Simulation summary

Within DFT-r2SCAN, Ni3S2 (R32, no. 155) is found to have a vibrational free energy (50 K) of 44 meV/atom, a vibrational free energy (100 K) of 43 meV/atom, a vibrational free energy (200 K) of 31 meV/atom, a vibrational free energy (298 K) of 10 meV/atom, a vibrational free energy (600 K) of -96 meV/atom and a vibrational free energy (1000 K) of -294 meV/atom.
Within r2SCAN+SOC, n-type carriers in LiNH3I (Cmc21, no. 36) is found to have a Seebeck coefficient at 600 K (doping 1e+18 per cm³) of -464 μV/K, a Seebeck coefficient at 600 K (doping 1e+19 per cm³) of -270 μV/K and a Seebeck coefficient at 600 K (doping 1e+20 per cm³) of -104 μV/K.
Within DFT-r2SCAN, Lu4Sr3O9 (R3, no. 146) is found to have a highest polar longitudinal frequency of 676 cm-1.
Within r2SCAN+U, CrCaF4 (I4/mcm, no. 140) (at 300 K) is found to have a frequency below which heat is carried in 100 nm grains (50%) of 85 cm-1 and a frequency below which heat is carried in 100 nm grains (90%) of 259 cm-1.
Within DFT-r2SCAN, CdNaPO4 (Pnma, no. 62) is found to have a rms displacement along one axis at 298 K (Na) of 0.117 Å, a rms displacement along one axis at 298 K (Cd) of 0.085 Å, a rms displacement along one axis at 298 K (P) of 0.075 Å and a rms displacement along one axis at 298 K (O) of 0.098 Å.
N-type carriers in ZnCaSi3O8 (P-1, no. 2) was studied in HSE06+SOC, where its highest power factor over relaxation time (300 K) equals 2.9 ×10¹⁰ W/(m K² s), its highest power factor over relaxation time (600 K) equals 8.1 ×10¹⁰ W/(m K² s) and its highest power factor over relaxation time (900 K) equals 15 ×10¹⁰ W/(m K² s).
o'-P2O5 (Pnma, no. 62) was studied in r2SCAN and r2SCAN+rVV10, where its highest polar longitudinal frequency equals 1415 cm-1.
Within DFT-r2SCAN, NdPdP (P63/mmc) is found to have a plasma energy of 2.8 eV, a root mean square Fermi speed of 0.46 ×10⁶ m/s, a coupling weighted logarithmic mean phonon energy of 15 meV, a coupling weighted root mean square phonon energy of 19 meV, a lambda times mean square phonon energy of 96 meV² and a phonon energy below which half of lambda lies of 16 meV.
PtGeTe (P213, no. 198) (at 300 K) was studied in DFT-r2SCAN, where its median free path (heat carriers) equals 100 nm, its median speed (heat carriers) equals 2.4 km/s and its median lifetime (heat carriers) equals 42 ps.
Within DFT-r2SCAN, AuOF (R-3, no. 148) is found to have an isochoric specific heat at 298 K of 0.252 J/(g K).
Within DFT-r2SCAN, Sb2O2Se (I4/mmm, no. 139) (remark: has imaginary modes) is found to have a most imaginary phonon frequency of -110 cm-1.
Within DFT-HSE06, K3YbV2O8 (P-3m1) is found to have an electronic permittivity of 3.08, a refractive index of 1.75, a birefringence of 0.007, a reflectance below the gap of 0.075 and an electronic polarisability of 21.9 Å³ per formula unit.
AlLa3S6 (Cmc21, no. 36) was studied in r2SCAN+rVV10, where its energy above hull equals 18 meV/atom, its cohesive energy equals 5.72 eV/atom and its density equals 4.08 g/cm³.
Within r2SCAN+U, NiGd2BaO5 (Immm, no. 71) (at 300 K) is found to have a median free path (heat carriers) of 8.1 nm, a median speed (heat carriers) of 2.4 km/s and a median lifetime (heat carriers) of 3.3 ps.
Within r2SCAN+rVV10 and r2SCAN, CaB2N2H10 (C2, no. 5) is found to have an elastic constant (C11) of 49.6 GPa, an elastic constant (C12) of 10.7 GPa, an elastic constant (C13) of 13.5 GPa, an elastic constant (C22) of 34.5 GPa, an elastic constant (C23) of 12.3 GPa and an elastic constant (C33) of 39.1 GPa.
Within HSE06+SOC, n-type carriers in BiYCa2O6 (R3, no. 146) is found to have a highest power factor over relaxation time (with a coefficient of at least 100 microvolt per K, 300 K) of 4.1 ×10¹⁰ W/(m K² s).